Calculated properties

CaBiO2Cl (space group P21/m) by r2SCAN+U -> magnetic moment 0.00 μB/atom
Na2Fe3F8 (space group R-3m) by r2SCAN+U (remark: the magnetic order is undecided) -> magnetic moment 0.92 μB/atom
Mn4 Na3 O8 (space group C2/m) by DFT-PBE -> magnetic moment 0.07 μB/atom
Cs1 Pa2 Rb1 Se6 (space group Amm2) by r2SCANh -> magnetic moment 0.00 μB/atom
Li1 O3 Tc1 (space group R3c) by DFT-PBEsol -> magnetic moment 0.00 μB/atom
Ba2 Eu1 Nb1 O6 (space group C2/m) by DFT-r2SCAN -> magnetic moment 0.60 μB/atom
I1 Sb2 Te1 (space group R3̄m) by r2SCAN+rVV10 -> magnetic moment 0.00 μB/atom
La1 Mn2 O6 Y1 (space group R3) by DFT-r2SCAN -> magnetic moment 0.80 μB/atom
N4 O1 Ti5 (space group I4/mmm) by DFT-PBE -> magnetic moment 0.00 μB/atom
K2GeO3 (space group Cmc21) by r2SCAN+U -> magnetic moment 0.00 μB/atom
B2 Nb2 Zr1 (space group P4/mbm) by DFT-r2SCAN -> magnetic moment 0.00 μB/atom
Mo1 O3 (space group P4/nmm) by r2SCAN+rVV10 -> magnetic moment 0.00 μB/atom